a bilayer of SnSSe (S-Sn-Se from the bottom) on GaSe in AbbA BaC stacking, sites lettered from the bottom, anions in capitals, strained to a common lattice by optB86b-vdW (remark: not checked against measurements) -> electrostatic potential step (vacuum above minus below) 184.1 mV, interlayer shear mode of rigid layers 15.0 cm-1, interlayer breathing mode of rigid layers 28.0 cm-1
indium gallium zinc oxide (InGaZnO4) (P2/m), complex of N at the O position and Sn at the In position, ordered cation arrangement, In site coordinated by 6 O (mean bond 2.19 Å), O site coordinated by 1 Ga + 3 In (mean bond 2.15 Å), magnetization 1 μB in the +3 charge state and 2 μB in the +2 charge state, metastable geometry in the +2 charge state by hybrid DFT (HSE06) (remark: it has rearranged away from the named sites; one charge is never the lowest (negative U); the pair isn't bound at some charges; one vibration describes it poorly; from an extrapolated curve; such values missed their lab check) -> Huang Rhys factor (charge +2, from the geometry of charge +3) 42
hexagonal La2O3 (P-3m1), Fe on La's site, with the pure elements as reservoirs by hybrid DFT (HSE06) (remark: a hybrid suits this metal reservoir poorly; not checked against measurements) -> formation energy with Fermi level at valence band top (charge -2) 12.54 eV, formation energy with Fermi level at valence band top (charge -3) 17.68 eV
reaction Cu(acac) + CH3CH2I → Cu(C2H5)(acac)I in the gas phase, acac: acetylacetonate by r2SCAN-D4//ωB97X-D3(BJ) (remark: the same calculation in ωB97M-V missed its lab check on transition metals' reaction enthalpies) -> reaction enthalpy at 298 K -130.7 kJ/mol
a-InGaZnO (In:Ga:Zn = 2:1:1), Ga atom (bonded to 4 O at 1.81 to 1.95 Å) (the lower in coupling of 2 such), defect-free, melt-quenched sample 8 by HSE06 on r2SCAN geometries (remark: such values missed their lab check; a learned potential made the glass) -> quadrupole coupling C_Q of ⁷¹Ga 16.1 MHz
SiF4(ads) on bare β-phase Si3N4(0001), adsorbed as the whole molecule, 0.67 per square nanometre by r2SCAN+rVV10 (remark: partly dissociated, with a bond stretched by over 18%; the surface is metastable, as it has a lower form; at best metastable, as a reacted form is lower in r2SCAN+rVV10) -> net Bader charge on the adsorbate -0.14 e, vacuum level shift on adsorption 0.00 eV
saddle point of the gas-phase HfI4 + CH3C(O)OH → Hf(CH3C(O)O)I3 + HI protolysis step, on the singlet surface by ωB97X-D3(BJ) -> Hf-I distance (breaking bond) 2.97 Å, Hf-I Mayer bond order (breaking bond) 0.52, H-O distance (breaking bond) 1.36 Å, H-O Mayer bond order (breaking bond) 0.26, Hf-O distance (forming bond) 2.21 Å, Hf-O Mayer bond order (forming bond) 0.88
ruthenium silicide (Ru2Si) (Pnma), suspended 0.58 nm diameter [001]-oriented nanowire, longitudinal transport at 300 K, one 15-atom Ru10Si5 unit per period by PBEsol on rescaled r2SCAN geometries (remark: not checked against measurements; partly reconstructed from the ideal cut; functionals differ widely on its moments) -> ballistic conductance (Fermi level shifted by -0.2 eV) 1.04 G₀, ballistic conductance (Fermi level shifted by -0.1 eV) 1.18 G₀, ballistic conductance (Fermi level shifted by +0.1 eV) 1.38 G₀, ballistic conductance (Fermi level shifted by +0.2 eV) 1.15 G₀
gallium nitride (GaN), complex of Fe at the Ga position and a Be interstitial defect, charge 0, Cs symmetry, local vibrational mode: the 2nd highest of 4 found about its light atoms by DFT (r2SCAN) (remark: may lie within the host's longitudinal optical band) -> harmonic wavenumber 773 cm-1
bare aluminum (111) substrate, band of the Al-F stretch of F bonded to two Al (one mode per cell) at the reacting site after the step MoF6 → MoF5* + F*, slab model with a cell area of 1.1 nm² by DFT-PBEsol (remark: not checked against measurements; the product may have lower forms) -> infrared intensity (per cell, field normal to the surface) 2.1 km/mol
reaction Ru(Me-amd)2(CO)2* → Ru(Me-amd)2(CO)* + CO* on Ru(10-15) precovered with 5.9 NH per nm², 1.69 nm² cell, Me-amd: N,N'-dimethylacetamidinate by harmonic transition-state theory on r2SCAN+rVV10//rev-vdW-DF2 (remark: the same calculation in rev-vdW-DF2 missed its lab check on clean surfaces' barriers; the layer rearranges into a higher form than its reference, and a lower one may exist; the search may have missed a lower arrangement of the layer; may be too fast, as any rise to the separated fragments isn't counted) -> log10 of the forward rate constant in s⁻¹ (200 °C) 8.8, log10 of the forward rate constant in s⁻¹ (300 °C) 9.5, log10 of the forward rate constant in s⁻¹ (400 °C) 10.0
zinc oxide (ZnO), B at the O position by hybrid DFT (HSE06) (remark: an unsure finite-size correction; the host's gap may be too narrow) -> transition level above valence band (+5/+3) 0.62 eV, transition level below conduction band (+5/+3) 1.92 eV
polar orthorhombic (Pca21) ZrO2 with Sc on 9.38% of the cation sites and V on 9.38% of the cation sites, stress-free, one quasi-random Zr26Sc3V3O64 cell, lowest unconstrained path found for polarization reversal in 32 formula units by DFT-PBEsol (remark: not checked against measurements) -> switching barrier 9.7 meV per formula unit
W (Im-3m), step along [01-1] (that of faces tilted towards (111)) on the (211) surface, unreconstructed, one layer high, from the vicinal (322) surface with terraces 9.1 Å wide by DFT-PBEsol (remark: the same calculation in r2SCAN+rVV10 missed its lab check; not converged with the slab's thickness or the k-mesh; depends on the convention for the terraces' area, here their perpendicular projection) -> step formation energy per period 431 meV, step formation energy per length 96.6 meV/Å
amorphous Ta3N5, one triplet O2 molecule by rev-vdW-DF2 on r2SCAN+rVV10 geometries (remark: not checked against measurements; a learned potential made the glass; the search can miss sites where the gas takes an electron or reacts; for the intact gas, which may also react with the glass; in some cells the gas is partly an ion, which semilocal DFT favours, or some of the gas's spin passes to the glass) -> solution energy at the lowest site (from the free gas, negative if bound, median over 5 cells) 0.40 eV
CF2C(O)O(a) → CFC(O)O(a) + F(a) on the Ir(100) facet by harmonic transition-state theory on r2SCAN+rVV10//rev-vdW-DF2 (remark: the same calculation in rev-vdW-DF2 missed its lab check on barriers) -> log10 of the forward rate constant in s⁻¹ (200 °C) 5.5, log10 of the forward rate constant in s⁻¹ (300 °C) 7.0, log10 of the forward rate constant in s⁻¹ (400 °C) 8.0, log10 of the backward rate constant in s⁻¹ (300 °C, per site at unit coverages) 0.6
reaction CoCp2* → Co(cyclo[CCHCHCHCH])(Cp)* + H* on Co/Si-terminated CoSi(100) precovered with 6.4 Cl per nm², periodic surface cell of 1.56 square nanometres by rev-vdW-DF2 (remark: this method missed its lab check on clean surfaces' barriers; it binds differently on the clean surface) -> energy of the transition state less that on the clean surface, both relative to the gas -0.26 eV
NiAl (Pm-3m), randomly placed Pt atoms on Ni sites, 6.1 per 100 lattice sites, or 12% of the Ni sites by r2SCAN on PBEsol geometries -> density of states at the Fermi level 0.38 states/(eV atom)
amorphous InGaO_x (In/Ga = 3/1), In atom (with a share of the trapped electrons; neighbours O at 2.18, 2.23, 2.25, 2.26 and 2.34 Å; nearest metal In at 2.78 Å; 1.97 Å from the defect) at an O vacancy with one H 2.3 Å away (charge -1; as H on metal; the missing O was bonded to 3 In; the metals nearest to the vacant site are In at 1.3 Å, In at 2.0 Å, In at 2.5 Å, In at 3.7 Å and In at 3.8 Å) by DFT (r2SCAN) (remark: not checked against measurements; a learned potential made the glass; the structure isn't a minimum in HSE06; it may ionize in a larger cell; metals trap two of the electrons, and in HSE06 such forms are almost never as stable as charge +1; without the cell's charged background, about 0.2 eV higher per unit of positive charge; with the core hole its sign may differ) -> initial-state In 1s binding-energy shift (relative to its element's mean in the defect-free film) 0.22 eV, initial-state In 1s binding-energy shift (relative to the same atom without the defect) 0.38 eV
gaseous NbCl5(C2H4)⁺, doublet, rearranged, cation of: pentachloro(ethylene)niobium by ωB97X-D3(BJ) -> Hirshfeld charge on the Nb atom 0.78 e, least positive Hirshfeld charge on one Cl atom -0.04 e, most positive Hirshfeld charge on one Cl atom 0.03 e, Hirshfeld spin population on the Nb atom 0.01, lowest Hirshfeld spin population on one Cl atom 0.00, highest Hirshfeld spin population on one Cl atom 0.16
monoclinic-phase (001) HfO2 on top of a-SiO2, O atom (bonded to 2 Si at 1.60 to 1.61 Å with an angle of 145°; 7.5 Å from the defect's centre; 4.9 Å into the amorphous SiO2 from the other interface) at interstitial H (charge +1; 1.3 Å into the amorphous SiO2 from the interface) in a stack by PBEsol ΔSCF on HSE06 geometries (remark: atoms' shifts narrowly missed their lab check; one small model of the interface; includes this model's interface dipole) -> core-level O 1s binding-energy shift (relative to the mean line inside the monoclinic HfO2 without the defect) 1.92 eV, initial-state part of the O 1s shift (relative to the mean line inside the monoclinic HfO2 without the defect) 0.19 eV, final-state (screening) part of the O 1s shift (relative to the mean line inside the monoclinic HfO2 without the defect) 1.73 eV
AlN(10-10), with one OH on each top Al and one H on each top N, band of the antisymmetric Al-N stretch of NH bonded to three Al (one mode per cell) at the reacting site after the step O-H* + HfCl4 → O-HfCl3* + HCl, 0.9 nm² cell by r2SCAN+rVV10 (remark: the product may have lower forms) -> mean length of the stretching bonds 1.879 Å, Cartesian force constant between the bond's two atoms (along the bond) 10.0 eV/Å²
In4AsP3 (P-43m), interstitial Ni, an ordered alloy by r2SCAN+rVV10 -> Bader charge of the Ni atom (defect charge +1) 0.21 e, Bader charge of the Ni atom (defect charge 0) 0.02 e
Y+P co-substituted Hf0.5Zr0.5O2 with the tetragonal P42/nmc structure (cation-site fractions: 3.12% Y, 3.12% P), zero stress, one Hf15Zr15YPO64 special quasirandom structure (SQS) by r2SCAN+rVV10 (remark: not checked against measurements) -> shortest edge of the pseudocubic cell 5.070 Å, middle edge of the pseudocubic cell 5.075 Å, longest edge of the pseudocubic cell 5.186 Å